DFT results

Compound & Symmetry & Theory & Remark & Result \\
\hline
ilmenite-type MgGeO3 & R-3 & DFT-r2SCAN & - & hole effective mass in the heaviest direction 4.85 m_e; splitting between the top two valence bands at the VBM 0.12 eV; smallest separation ΔE_min to the next band for near-edge hole states 0.01 eV; energy separation between the VBM and the opposite-spin valence band edge 0.00 eV \\
Ba₃HfTa₄O₁₅ & Pc & r2SCAN+rVV10 & or more & hole effective mass in the heaviest direction 50 m_e \\
Ca3Al2O6 & I4/mmm & DFT-r2SCAN & or more & hole effective mass in the heaviest direction 50 m_e \\
Ag₂SiTe₂Se & Cmc2₁ & r2SCAN+rVV10 & - & hole effective mass in the heaviest direction 1.53 m_e; splitting between the top two valence bands at the VBM 0.46 eV; smallest separation ΔE_min to the next band for near-edge hole states 0.20 eV; energy separation between the VBM and the opposite-spin valence band edge 0.00 eV \\
Sr₃Al₂O₆ (tristrontium aluminate) & I4/mmm & a calculation of effective masses (r2SCAN on HSE06's structure, without spin-orbit coupling) & or more & hole effective mass in the heaviest direction 50 m_e \\
GeSiS4 & I222 & a calculation of effective masses (r2SCAN on HSE06's structure, without spin-orbit coupling) & or more & hole effective mass in the heaviest direction 50 m_e \\
tetragonal barium titanate & - & r2SCAN+rVV10 & or more & hole effective mass in the heaviest direction 50 m_e \\
SrMg₂As₂ & P3̄m1 & DFT-r2SCAN & - & hole effective mass in the heaviest direction 0.69 m_e; splitting between the top two valence bands at the VBM 0.00 eV; smallest separation ΔE_min to the next band for near-edge hole states 0.00 eV; energy separation between the VBM and the opposite-spin valence band edge 0.00 eV \\
Ca₂(O₂)F₂ & C2/m & r2SCAN+rVV10 & or more & hole effective mass in the heaviest direction 50 m_e \\
Ba3SrTi4O12 & I4mm & r2SCAN+rVV10 & or more & hole effective mass in the heaviest direction 50 m_e \\